Calculated properties

According to DFT-PBE, rutile cobalt(II) fluoride ((001) biaxial strain, ε_∥ = -1.6%) has a computed largest eigenvalue gap in the neighborhood of the Fermi level of 0.545 eV and a computed HOMO-LUMO gap of 0.545 eV.
According to DFT-r2SCAN, the (10-10) surface of wurtzite InN in P63mc (12.3 Å film) has a VBM depth below vacuum of 5.21 eV.